First-principles data

β-phase Si3N4 (0001) surface with areal densities of 6.0 NH2/nm² and 6.0 NH/nm², gain peak (mostly the antisymmetric Si-N stretch of N bonded to Hf and two Si) in the infrared difference spectrum (after less before, reacting groups only, field normal to the surface, 20 cm-1 line width) of the step N-H* + Hf(OMe)4 → N-Hf(OMe)3* + MeOH, simulation cell of 1.5 nm² by r2SCAN+rVV10 (remark: such values missed their lab check in r2SCAN+rVV10; the product may have lower forms) → ν̃_harm 1081 cm-1
a-SiO2 surface at a coverage of 4.1 OH/nm², band of the bend of OH bonded to Si (mixed with the Si-O stretch of OH bonded to Si; motion of the slab's own bonds; the 2nd highest in wavenumber of 4 such; one mode per cell) at the reacting site before the step O-H* + SiMe3(NMe2) → O-SiMe2(NMe2)* + CH4, simulation cell of 1.5 nm² by DFT (PBEsol) (remark: such values missed their lab check in r2SCAN+rVV10; one small patch, and a learned potential made the glass) → ν̃_harm 1057 cm-1
Si(100)-(2×1):H,OH (one of each per dimer, OH at the same end of every dimer in a row), band of the O-H stretch of OH bonded to Si (2 modes per cell) at the reacting site before the step O-H* + Hf(NEtMe)4 → O-Hf(NEtMe)3* + HNEtMe, simulation cell of 1.2 nm² by r2SCAN+rVV10 → harmonic band position averaged over modes with intensities as weights 3782 cm-1, anharmonic wavenumber estimated from a Morse potential 3593 cm-1, harmonic band position after H → D exchange 2754 cm-1
hydroxylated m-HfO2(-111) surface (OH coverage: 2.3 nm⁻² terminal, 2.3 nm⁻² bridging), band of the Hf-O stretch of O bonded to C and Hf (mixed with the antisymmetric Hf-O stretch of O bonded to C and two Hf; one mode per cell) at the reacting site after the step O-H* + Hf(OMe)4 → O-Hf(OMe)3* + MeOH, simulation cell of 1.3 nm² by r2SCAN+rVV10 (remark: such values missed their lab check in r2SCAN+rVV10; the product may have lower forms) → ν̃_harm 488 cm-1, harmonic band position after H → D exchange 471 cm-1
adsorbate-free Ru(0001), gain peak (mostly the umbrella of CH3 bonded to N) in the infrared difference spectrum (after less before, reacting groups only, field normal to the surface, 20 cm-1 line width) of the step Hf(NMe2)4 → Hf(NMe2)3* + NMe2*, simulation cell of 1.0 nm² by r2SCAN+rVV10 (remark: such values missed their lab check in r2SCAN+rVV10; the product may have lower forms) → ν̃_harm 1448 cm-1
Ge(111) slab with a single H atom adsorbed on every top-layer atom, band of the antisymmetric Hf-Cl stretch of Cl bonded to Hf (2 modes per cell) at the reacting site after the step Ge-H* + HfCl4 → Ge-HfCl3* + HCl, simulation cell of 1.2 nm² by r2SCAN+rVV10 (remark: the product may have lower forms) → harmonic band position averaged over modes with intensities as weights 397 cm-1
clean Si0.75Ge0.25(001)-2×1, band of the bend of SiH bonded to two Cl and Si (the lower in wavenumber of 2 such; one mode per cell) at the reacting site after the step SiH2Cl2(g) → SiHCl2* + H* (at the two atoms of one dimer (bare Si and bare Si)), 2.4 nm² cell by r2SCAN+rVV10 (remark: the product may have lower forms) → ν̃_harm 742 cm-1, harmonic band position after H → D exchange 579 cm-1
α-alumina, C_i, charge 0, C1 symmetry, local vibrational mode: the highest of 2, mainly a stretch of O-C by RPBE at r2SCAN's lattice (remark: its lab check passed, but had no case like this) → ν_harm 1338 cm-1
zinc-blende InP (F-43m), Be on In's site next to interstitial H, charge 0, C3v symmetry, local vibrational mode: the 2nd highest of 7 found about its light atoms, 2-fold degenerate by PBEsol at r2SCAN's lattice (remark: further local modes may be missing) → vibrational wavenumber in the harmonic approximation using a cell with 64 sites and a single k point 563 cm-1
IGZO (P2/m, #10), nearest-neighbor Zn_Ga–Si_Ga pair, Ga and Zn ordered in rows, charge 0, C1 symmetry, local vibrational mode: the highest of 4 by RPBE at r2SCAN's lattice (remark: its lab check passed, but had no case like this) → ν_harm 901 cm-1
gaseous SiCl2⁺, doublet, cation of: silicon dichloride by ωB97X-D3(BJ) → harmonic vibrational frequency of mode 1 of 3 (ascending order) 188 cm-1, harmonic vibrational frequency of mode 2 of 3 (ascending order) 568 cm-1, harmonic vibrational frequency of mode 3 of 3 (ascending order) 731 cm-1
4H-silicon carbide (P63mc, #186), F_i, 4H polytype, charge -1, C3v symmetry, local vibrational mode: the 2nd highest of 2 found about its light atoms, mostly of atoms other than the defect's F, 2-fold degenerate, in a phonon gap by HSE06 at r2SCAN's lattice (remark: its lab check passed, but had no case like this; further local modes may be missing) → ν_harm 718 cm-1
zinc-blende Si0.5Ge0.5 (F-43m, #216), O_i, an ordered alloy, charge 0, Cs symmetry, local vibrational mode: the 2nd highest of 2 by HSE06 at r2SCAN's lattice → vibrational wavenumber in the harmonic approximation using a cell with 64 sites and a single k point 503 cm-1
gaseous GeHI2⁻, singlet, anion of: diiodogermyl radical by ωB97X-D3(BJ) → harmonic vibrational frequency of mode 1 of 6 (ascending order) 60 cm-1, harmonic vibrational frequency of mode 2 of 6 (ascending order) 194 cm-1, harmonic vibrational frequency of mode 3 of 6 (ascending order) 203 cm-1, harmonic vibrational frequency of mode 4 of 6 (ascending order) 618 cm-1, harmonic vibrational frequency of mode 5 of 6 (ascending order) 655 cm-1, harmonic vibrational frequency of mode 6 of 6 (ascending order) 1888 cm-1
ordered Hf0.5Zr0.5O2 (Pc, #7), nearest-neighbor C_O–C_O pair, polar orthorhombic phase, Hf and Zr in alternate (001) planes, charge -2, at a 4-fold site of O and a 3-fold site of O, C1 symmetry, local vibrational mode: the 2nd highest of 2, an asymmetric Hf-C-Zr stretch by HSE06 at r2SCAN's lattice (remark: its lab check passed, but had no case like this; may lie within the host's longitudinal optical band) → ν_harm 801 cm-1
gaseous ClF3⁺, doublet, cation of: chlorine trifluoride by ωB97X-D3(BJ) → harmonic vibrational frequency of mode 1 of 6 (ascending order) 268 cm-1, harmonic vibrational frequency of mode 2 of 6 (ascending order) 375 cm-1, harmonic vibrational frequency of mode 3 of 6 (ascending order) 475 cm-1, harmonic vibrational frequency of mode 4 of 6 (ascending order) 656 cm-1, harmonic vibrational frequency of mode 5 of 6 (ascending order) 760 cm-1, harmonic vibrational frequency of mode 6 of 6 (ascending order) 875 cm-1
gaseous BrF3⁻, doublet, anion of: bromine trifluoride by ωB97X-D3(BJ) → harmonic vibrational frequency of mode 1 of 6 (ascending order) 108 cm-1, harmonic vibrational frequency of mode 2 of 6 (ascending order) 199 cm-1, harmonic vibrational frequency of mode 3 of 6 (ascending order) 246 cm-1, harmonic vibrational frequency of mode 4 of 6 (ascending order) 323 cm-1, harmonic vibrational frequency of mode 5 of 6 (ascending order) 476 cm-1, harmonic vibrational frequency of mode 6 of 6 (ascending order) 491 cm-1
gaseous HfCl2I⁺, singlet, cation of: dichloroiodohafnium by ωB97X-D3(BJ) → harmonic vibrational frequency of mode 1 of 6 (ascending order) 63 cm-1, harmonic vibrational frequency of mode 2 of 6 (ascending order) 82 cm-1, harmonic vibrational frequency of mode 3 of 6 (ascending order) 104 cm-1, harmonic vibrational frequency of mode 4 of 6 (ascending order) 255 cm-1, harmonic vibrational frequency of mode 5 of 6 (ascending order) 443 cm-1, harmonic vibrational frequency of mode 6 of 6 (ascending order) 448 cm-1
gaseous GeFBr2⁻, singlet, anion of: dibromofluorogermyl radical by ωB97X-D3(BJ) → harmonic vibrational frequency of mode 1 of 6 (ascending order) 80 cm-1, harmonic vibrational frequency of mode 2 of 6 (ascending order) 149 cm-1, harmonic vibrational frequency of mode 3 of 6 (ascending order) 166 cm-1, harmonic vibrational frequency of mode 4 of 6 (ascending order) 230 cm-1, harmonic vibrational frequency of mode 5 of 6 (ascending order) 252 cm-1, harmonic vibrational frequency of mode 6 of 6 (ascending order) 587 cm-1
gaseous CrF3, name: chromium trifluoride by ωB97X-D3(BJ) → harmonic vibrational frequency of mode 1 of 6 (ascending order) 84 cm-1, harmonic vibrational frequency of mode 2 of 6 (ascending order) 178 cm-1, harmonic vibrational frequency of mode 3 of 6 (ascending order) 182 cm-1, harmonic vibrational frequency of mode 4 of 6 (ascending order) 691 cm-1, harmonic vibrational frequency of mode 5 of 6 (ascending order) 766 cm-1, harmonic vibrational frequency of mode 6 of 6 (ascending order) 768 cm-1
2H-MoS2 (P63/mmc), N on S's site next to a vacancy of S, 2H polytype, at the measured lattice, charge +1, C3v symmetry, local vibrational mode: the 2nd highest of 2 by HSE06 hybrid DFT (remark: the structure may be metastable in r2SCAN; may lie within the host's longitudinal optical band) → ν_harm 491 cm-1
gallium nitride, nearest-neighbor Li_i–Li_Ga pair, charge -1, Cs symmetry, local vibrational mode: the highest of 9 found about its light atoms by RPBE at r2SCAN's lattice (remark: further local modes may be missing) → ν_harm 812 cm-1
Cu2O (Pn-3m), N on O's site next to N on O's site, charge -1, D2d symmetry, local vibrational mode: the highest of 3, 2-fold degenerate by HSE06 at r2SCAN's lattice (remark: its lab check passed, but had no case like this) → ν_harm 704 cm-1
bixbyite indium oxide (Ia-3, #206), nearest-neighbor Si_In–N_O pair, charge 0, C1 symmetry, local vibrational mode: the 3rd highest of 7 found about its light atoms by r2SCAN meta-GGA (remark: its lab check passed, but had no case like this; the structure may be metastable in r2SCAN) → ν_harm 710 cm-1, harmonic frequency with the defect's ²⁸Si replaced by ³⁰Si 705 cm-1, harmonic vibrational wavenumber after ¹⁶O → ¹⁸O isotopic substitution of one O atom near the defect 705 cm-1
bare AlN(10-10), band of the symmetric C-H stretch of CH3 bonded to Si (2 modes per cell) at the reacting site after the step SiMe3(NMe2) → SiMe3* + NMe2*, simulation cell of 0.9 nm² by DFT (PBEsol) (remark: the product may have lower forms) → harmonic band position averaged over modes with intensities as weights 2938 cm-1